1. a single W adatom on one layer of pseudomorphic Au on Ru(0001): DFT-PBEsol (remark: the same calculation in r2SCAN+rVV10 missed its lab check on metal adatoms; the adatom is metastable, as it's lower once it enters or rearranges the surface; functionals disagree on its spin; the added element's arrangement is assumed) energy of adsorption from the free atom (negative for stable adsorption) -3.059 eV
2. reaction HBr* → Br* + H* on Mo/N-terminated β-Mo2N(001): RPBE//rev-vdW-DF2 (remark: the saddle is mainly another motion than the bond's breaking) E_a from the adsorbed reactant 0.05 eV, apparent activation energy relative to the gas-phase reactant 0.00 eV
3. SiMe2(NMe2)2 adsorbed on bare Rh(111), coverage 1.01 per nm², intact: vdW-DF2 shortest adsorbate–surface N–Rh distance 2.50 angstrom
4. monoclinic HfO2 (P21/c), Si on Hf's site, charge 0, atom: O with 1 Si at 1.64 Å and 2 Hf at 2.07 to 2.17 Å, 1.6 Å from the defect: PBEsol ΔSCF on r2SCAN geometries (remark: such values missed their lab check) oxygen 1s core-electron binding energy minus its value at the same site in the defect-free lattice 1.00 eV, O 1s core-level shift with respect to the site-averaged pristine bulk value 0.77 eV